Calculated properties

compound; space group; system; theory; calculated band gap [eV]; measured
TaTiSb; P4/nmm, no. 129; lattice parameters set to HfTiSb values; HSE06 hybrid DFT; 0.00; -
MgLa₂SiO₆; I4/m, no. 87; under biaxial strain of -2.4% in the (001) plane; DD-r2SCANH+SOC; 5.37; -
YTl₂BiSeS₃; Pm, no. 6; -; evGW0@r2SCAN; 1.29; -
LiYRhAs; F-43m, no. 216; lattice parameters set to LiYRhSb values; r2SCAN50; 1.68; -
Cu₂CrS₄; P-42m, no. 111; under biaxial strain of +2% in the (001) plane, other dimensions fixed; rVV10; 0.18; -
TiMo2Al9; Fmmm; -; HSE06 hybrid DFT; 0.00; -
Y₆C₃Se₂S; C2/m, no. 12; -; rev-vdW-DF2; 0.00; -
CaCu₂SiS₄; I-42m, no. 121; -; GGA-PBEsol; 1.74; -
cobalt sulfarsenide (CoAsS); Pmn2₁, no. 31; [010], [001] shear strain component = +1.2%; TPSS; 0.00; unstrained CoAsS (cobaltite, Pca21): band gap 0.6 eV (298 K)
ordered Hg₀.₈Cd₀.₂S; R3m, no. 160; lattice parameters set to Hg₄ZnS₅ values; HISS; 1.09; -
ordered AlP₀.₅As₀.₅; C2/m, no. 12; -; TPSSh; 1.02; -
BaSr₅SSe₃Te₂; Cm, no. 8; under uniaxial strain of -2.4% in the [100] direction; GGA-PBEsol; 1.62; -
Si₇C; I-42m, no. 121; -; HSE06 hybrid DFT; 1.00; -
CaGeP₂; I-42d, no. 122; -; HSE06 hybrid DFT; 1.57; -
γ-Si3N4; Fd-3m; +3% biaxial strain in the (111) plane, other dimensions held; HSE06 hybrid DFT; 4.08; unstrained Si3N4 (c (cubic), Fd-3m): band gap 4.8 eV
Cd4N2BrI; R-3m; on the lattice of Ca4N2BrI; WC; 0.00; -
CdSn₂Se₂Te; P3m1, no. 156; -; HSE06 hybrid DFT; 0.00; -
Ca₄PSbBr₂; P2/m, no. 10; -; mBEEF; 1.52; -
CuAgGe₂N₂O₂; Pm, no. 6; -; DD-RSH-CAM; 3.02; -
kesterite Ag2ZnGeS4; I-4; on the lattice of Ag2ZnSiS4; HSE06 hybrid DFT; 2.25; unstrained Ag2ZnGeS4 (phase not stated): band gap 2.5 eV (powder)
Na₂InSbI₅Br; P1, no. 1; -; evGW0@PBEsol; 2.22; -
epsilon-Ag3Sn; Pmmn; +0.75% uniaxial strain along [010]; HSE06 hybrid DFT; 0.00; unstrained Ag3Sn (Pmmn): band gap 0 eV (a metal, no gap)
ZrPtGa₂; Cmcm, no. 63; -; GGA-PBEsol; 0.00; -
Zn₆In₂N; Fm-3m, no. 225; -; HSE06 hybrid DFT; 0.00; -